Simulation summary

## IrPt2Zn3 (Cmmm, orthorhombic)
r2SCAN results
DOS at EF with SOC: 0.16 per eV per atom
atomisation energy per atom including spin-orbit effects: 3.98 eV/atom

## PdIBr4 (P-1, triclinic)
r²SCAN+rVV10 shifted to the HSE06 gap results
calculated absorption onset relative to the band gap: 0.06 eV
direct absorption onset at α = 10 μm⁻¹: 2.02 eV
direct absorption coefficient at 589 nm: 16 per μm
maximum theoretical PV efficiency for a 0.5-micrometer-thick absorber (direct absorption only): 30.0 %

## La2Mg4FePt (Amm2, orthorhombic)
r2SCAN results
average spin moment per Fe atom including induced moments: 2.12 Bohr magnetons

## Yb2MgReO6 (P2_1/c, monoclinic)
r2SCAN results
calculated band-gap energy (incl. SOC): 0.00 eV

## Sr2AuAl7 (P-4m2, tetragonal)
r2SCAN results
ε2^inter(0.5 eV): 35
ε2^inter(0.75 eV): 39
ε2^inter(1 eV): 27
ε2^inter(1.25 eV): 26
ε2^inter(1.5 eV): 24
ε2^inter(2 eV): 29

## Zr4Co3Ga16 (P4/mmm, tetragonal)
r2SCAN results
R at λ = 450 nm: 51 %
R at λ = 550 nm: 52 %
R at λ = 633 nm: 56 %
R at λ = 650 nm: 56 %

## Sc2ZrTiN4 (P2/m)
r2SCAN results
R at λ = 450 nm: 17 %
R at λ = 550 nm: 11 %
R at λ = 633 nm: 52 %
R at λ = 650 nm: 58 %

## LuIrSn (P-62m, hexagonal)
r2SCAN results
modulus of elasticity in shear: 50.7 GPa
E-modulus: 135 GPa
ν: 0.33
crystallographic density Dx: 13.3 g/cm3
inverse volume compressibility: 133 GPa
universal elastic anisotropy index: 1.0